First-principles data

TiMoN [P4/nmm, #129] was studied in r²SCAN+SOC, where its ΔEf equals -1.19 eV atom⁻¹.
Within r2SCAN, TeSe3O [P1, #1] (under biaxial strain of -1% in the (010) plane) (remark: without LO-TO splitting) is found to have an ω_max(Γ) of 678 1/cm.
AgCuGa2SeSTe2 [P1, #1] was studied in HISS, where its longitudinal sound velocity vl (polycrystalline) equals 3.989 km/s, its polycrystalline transverse sound velocity equals 2.102 km/s and its θD^el equals 239.0 K.
ordered Mg0.25Zn0.75SnAs2 [P1, #1] was studied in HSE06, where its lowest optical-branch frequency at the BZ center (negative for an imaginary mode) equals 49.27 1/cm.
MgZn2Ge3 [Cmmm, #65] was studied in PBEsol, where its ΔEf equals 0.08 eV atom⁻¹.
ordered Mg2Sn0.5Ge0.5O4 [F-43m, #216] was studied in PET-OMAD-S (machine-learned potential), where its bulk modulus K equals 153 GPa.
ZrPdSn [F-43m] (+2% biaxial strain in the (111) plane) was studied in evGW@r²SCAN, where its calculated band gap equals 0.63 eV.
Within HSE06, BeZnS2 [Pmn2_1, #31] is found to have a calculated minimum direct energy gap of 3.881 eV.
Cu3Au3As2 [Fmmm, #69] was studied in TASK (remark: doubtful), where its harmonic mean of the directional hole effective masses equals 0.538 m_e.
CdZn2SeTe2 [P3m1] was studied in PBEsol+U (remark: doubtful: the gap is so narrow that the bands may be inverted), where its harmonic mean of the directional hole effective masses equals 0.148 m_e.
Within PBEsol, Al6P3AsSb2 [P3m1] (+1% uniaxial strain along [0001]) is found to have a volume per atom of 23.7 Å3/atom.
Within PET-OMat-S (machine-learned potential), Zr5Cd [Cmmm, #65] is found to have a bulk modulus K of 81 GPa.
Ba3FeBi2O9 [P-3m1, #164] was studied in r²SCAN+rVV10 (remark: doubtful: it includes the strain energy of another functional's geometry), where its ΔEf equals -2.14 eV atom⁻¹.
Within r2SCAN, CoNiAg4 [P4/mmm] is found to have a ΔEf of 0.28 eV atom⁻¹.
ScPtRh2 [P4/mmm, #123] (at 10 GPa) was studied in HSE06, where its mean density of states in a window of roughly ±0.2 eV centred on EF equals 0.541 states/eV per atom and its mean carrier speed at the Fermi energy equals 6.275 10⁵ m/s.
ordered AgIn0.5Ga0.5O2 [P-3m1, #164] was studied in HSE06, where its calculated band gap equals 1.76 eV.